First-principles data

L1₀-ordered AuAg was studied in r²SCAN, where its position of the reflectivity dip equals 460 nm and its reflectance R(λ$_{dip}$) equals 39 %.

Within r²SCAN, Pt$_{2}$NiFe (space group No. 123) is found to have a position of the reflectivity dip of 640 nm and a reflectance R(λ$_{dip}$) of 63 %.

Within r²SCAN, BaTa4O6 (space group P4/mmm) is found to have a position of the reflectivity dip of 400 nm and a reflectance R(λ$_{dip}$) of 28 %.

GaPdZr$_{2}$ (space group No. 123) was studied in r²SCAN, where its position of the reflectivity dip equals 430 nm and its reflectance R(λ$_{dip}$) equals 39 %.

AgCoTi$_{2}$ (space group No. 123) was studied in r²SCAN, where its position of the reflectivity dip equals 490 nm and its reflectance R(λ$_{dip}$) equals 45 %.

ScFe4Ru (space group F-43m) was studied in r²SCAN, where its position of the reflectivity dip equals 480 nm and its reflectance R(λ$_{dip}$) equals 51 %.

Cd$_{4}$Pt$_{2}$Ba (space group No. 136) was studied in r²SCAN, where its position of the reflectivity dip equals 490 nm and its reflectance R(λ$_{dip}$) equals 49 %.

InCu$_{3}$ (space group No. 139) was studied in r²SCAN, where its position of the reflectivity dip equals 540 nm and its reflectance R(λ$_{dip}$) equals 53 %.

Within r²SCAN, NiMo (space group No. 63) is found to have a position of the reflectivity dip of 750 nm and a reflectance R(λ$_{dip}$) of 62 %.

Within r²SCAN, Cu$_{2}$MgCaSi$_{2}$ (space group No. 164) is found to have a position of the reflectivity dip of 620 nm and a reflectance R(λ$_{dip}$) of 31 %.

AuCoSc$_{2}$ (space group No. 123) was studied in r²SCAN, where its position of the reflectivity dip equals 410 nm and its reflectance R(λ$_{dip}$) equals 39 %.

InSc$_{2}$Sb (space group No. 119) was studied in r²SCAN, where its position of the reflectivity dip equals 570 nm and its reflectance R(λ$_{dip}$) equals 49 %.

Al$_{2}$Ga$_{4}$Y$_{3}$ (space group No. 12) was studied in r²SCAN, where its position of the reflectivity dip equals 480 nm and its reflectance R(λ$_{dip}$) equals 44 %.

Within r²SCAN, CuPt$_{2}$Mg$_{8}$ (space group No. 71) is found to have a position of the reflectivity dip of 560 nm and a reflectance R(λ$_{dip}$) of 59 %.

Rh$_{2}$TiSc (space group No. 123) was studied in r²SCAN, where its position of the reflectivity dip equals 510 nm and its reflectance R(λ$_{dip}$) equals 40 %.

ordered Mg$_{0.5}$Zn$_{0.5}$Ag$_{3}$ (space group No. 123) was studied in r²SCAN, where its position of the reflectivity dip equals 410 nm and its reflectance R(λ$_{dip}$) equals 50 %.

InRhYb (space group No. 62) was studied in r²SCAN, where its position of the reflectivity dip equals 420 nm and its reflectance R(λ$_{dip}$) equals 50 %.

Within r²SCAN, InPdTi$_{4}$ (space group No. 123) is found to have a position of the reflectivity dip of 420 nm and a reflectance R(λ$_{dip}$) of 46 %.

Ag$_{2}$Sb (space group No. 12) was studied in r²SCAN, where its position of the reflectivity dip equals 480 nm and its reflectance R(λ$_{dip}$) equals 58 %.

Within r²SCAN, Ca3SnN (space group Pm-3m) is found to have a position of the reflectivity dip of 640 nm and a reflectance R(λ$_{dip}$) of 8 %.

Within r2SCAN+rVV10, BiRhSr$_{2}$N (space group No. 123) is found to have a position of the reflectivity dip of 740 nm and a reflectance R(λ$_{dip}$) of 44 %.

Within r²SCAN, AlMo$_{8}$V$_{2}$ (space group No. 12) is found to have a position of the reflectivity dip of 390 nm and a reflectance R(λ$_{dip}$) of 57 %.

Within r2SCAN+rVV10, Ti$_{3}$Te$_{2}$ (space group No. 139) is found to have a position of the reflectivity dip of 500 nm and a reflectance R(λ$_{dip}$) of 38 %.

Within r²SCAN, ordered Mg$_{0.25}$Zn$_{0.75}$Rh (space group No. 166) is found to have a position of the reflectivity dip of 570 nm and a reflectance R(λ$_{dip}$) of 45 %.